First-principles data

According to DFT (r2SCAN), Mg2Cu2Au3 in Cmmm has a Cu-3d N(E_F) per eV per Cu atom of 0.086 and an Au-5d N(E_F) per eV per Au atom of 0.065.